Computed values

crystal  space group  case  method  magnetization M [μB per atom]
L12 Fe3Ga  #221  spins 120° order  LDA  0.00